Calculated properties

[DFT (r2SCAN)] InSbS4 (Imma, no. 74): mean on site force constant (In) = 125 N/m, mean on site force constant (Sb) = 210 N/m, mean on site force constant (S) = 117 N/m
[DFT (r2SCAN)] copper(II) metaphosphate (C2/c, no. 15): mean on site force constant (Cu) = 211 N/m, mean on site force constant (P) = 1021 N/m, mean on site force constant (O) = 397 N/m
[DFT (r2SCAN)] GdRh3C (gadolinium rhodium carbide) (Pm-3m, no. 221): mean on site force constant (Gd) = 136 N/m, mean on site force constant (Rh) = 123 N/m, mean on site force constant (C) = 151 N/m
[DFT (r2SCAN)] eta-Mo3Co3C: mean on site force constant (Mo) = 181 N/m, mean on site force constant (Co) = 164 N/m, mean on site force constant (C) = 254 N/m